* Ta5NbN6 (P-62m), (10-10) surface, 4.5 Å film: PBEsol work function 4.60 eV
* TiNbAl6 (P4/mmm), Sn substituting for Al (next to 8 Al and 4 Nb), 1 in 24: TPSS (remark: doubtful: it includes the strain energy of another functional's geometry) substitution energy 0.97 eV
* HfO2 (Pca21), N substituting for O (3-fold site), 1 in 16: PBE lattice constant a 5.291 Å, lattice constant b 5.082 Å, lattice constant c 5.124 Å, mean distance from the doped site to its 3 nearest neighbours 2.159 Å, change in volume per atom 0.642 %
* Cd2 Hg2 Te5 Zn1 (R3m): Stillinger-Weber (force field) (remark: without LO-TO splitting) highest zone-center phonon frequency 260 cm-1
* CuPt-ordered In$_{0.5}$Ga$_{0.5}$As, neutral Ga on the As site (next to 1 Ga and 3 In), 28-atom simulation cell: HSEsol calculated gap between filled and empty levels 0.000 eV, net spin moment of the cell 0.000 μB, largest spin moment on one atom 0.000 μB
* V6As5P (P-62m): PBEsol density of states within about 0.4 eV of the Fermi level 0.710 states/eV per atom, energy of mixing from VP and VAs in the P63/mmc structure 2.832 meV/atom
* beta-Ag$_{2}$Te (P2$_{1}$/c), (001) facet, film thickness 15.5 Å: PBE surface energy 0.31 J/m2
* Ca2 N1 (R-3m), (11-20) facet, film thickness 3.6 Å: PET-OMat-S (machine-learned potential) surface energy 0.49 J/m2
* Hf2 S6 Sn1 (C2/m): SevenNet-0+D3(BJ) (machine-learned potential) formation energy -1.31 eV/atom
* AgAl, (11-20) film, about 9 Å thick: PBE work function 4.08 eV
* ordered Zr$_{0.25}$Ti$_{0.75}$N (C2/m), (010) facet, film thickness 4.6 Å: PBE work function 3.09 eV
* NbWMo (Fmm2), (100) surface, 4.8 Å film: PBE density of states within about 0.2 eV of the Fermi level 1.407 states/eV per atom